DFT (r2SCAN) predicts that La4PdAu (P4/mcc) has an elastic constant (C11) of 78.0 GPa, an elastic constant (C12) of 49.9 GPa, an elastic constant (C13) of 35.5 GPa, an elastic constant (C33) of 57.1 GPa, an elastic constant (C44) of 12.4 GPa and an elastic constant (C66) of 16.6 GPa.
r²SCAN+U gives Fe2Ti3V(PO4)6 (P1) an elastic constant (C44) of 63.9 GPa, an elastic constant (C55) of 57.1 GPa, an elastic constant (C66) of 53.0 GPa, an elastic constant (C14) of -2.9 GPa, an elastic constant (C15) of -12.4 GPa and an elastic constant (C16) of -1.3 GPa.